CrVO3 (R3c) (T = 600 K) was studied in r2SCAN+U, where its lattice contribution to the thermal conductivity equals 13 W/(m·K), its phonon thermal conductivity of the isotopically pure crystal equals 13 W/(m·K), its polycrystalline lattice thermal conductivity (100 nm grain size) equals 8.9 W/(m·K), its lattice thermal diffusivity α_L equals 3.3 mm²/s, its C_V/V equals 3.83 MJ/(m³ K) and its heat-capacity-weighted mean anharmonic linewidth relative to frequency (%) equals 1.7.